Calculated properties

Ca2VO3(AsO4) in Cm, #8 by r2SCAN -> bulk modulus 84 GPa
Cu2NiO4 in I41/a, #88 by r2SCAN+U -> bulk modulus 148 GPa
Ti5MoSn2 in I4/mmm by r2SCAN -> bulk modulus 130 GPa
CuGa2 in Fm-3m, #225 by r2SCAN -> bulk modulus 92 GPa
Ta3FeB7 in Cmcm, #63 by r2SCAN -> bulk modulus 314 GPa
YNi(SO4)(OH)3 in Pnma, #62 by r2SCAN+U -> bulk modulus 81 GPa
Sr3Co2Sn7 in Cmmm, #65 by r2SCAN -> bulk modulus 55 GPa
X1-Ho2SiO5 by r2SCAN -> bulk modulus 154 GPa
Rh4Ir2Pd in R-3m, #166 by r2SCAN -> bulk modulus 290 GPa
C4H12N4O6 in C2/c, #15 by r2SCAN+rVV10 -> bulk modulus 18 GPa
Na2UTe2O10 in C2/m, #12 by r2SCAN -> bulk modulus 55 GPa
Cs3Cd2F7 in I4/mmm, #139 by r2SCAN -> bulk modulus 46 GPa
YPSe4 in P-1, #2 by r2SCAN+rVV10 -> bulk modulus 21 GPa
AlSiS3 in P-31m, #162 by r2SCAN+rVV10 -> bulk modulus 41 GPa
CeMn(AsO4)2 in I-4m2 by r2SCAN+U -> bulk modulus 128 GPa
Mg4HfAu5 in P4/mmm, #123 by r2SCAN -> bulk modulus 99 GPa
Ag2AsSe3 in Imm2, #44 by r2SCAN+rVV10 -> bulk modulus 44 GPa
RuPt in P4/nmm, #129 by r2SCAN -> bulk modulus 298 GPa
Rb2Rh3S4 in Fmmm by r2SCAN -> bulk modulus 28 GPa
PaHSe2 in R3m, #160 by r2SCAN+rVV10 -> bulk modulus 42 GPa
Sr4AsP2 in I-42d by r2SCAN+rVV10 -> bulk modulus 44 GPa
Ba2HfTiO6 in P4mm, #99 by r2SCAN -> bulk modulus 154 GPa
Ba2Ru2As2N in C2/m, #12 by r2SCAN -> bulk modulus 74 GPa
AgMgInSe3 in Cm, #8 by r2SCAN+rVV10 -> bulk modulus 52 GPa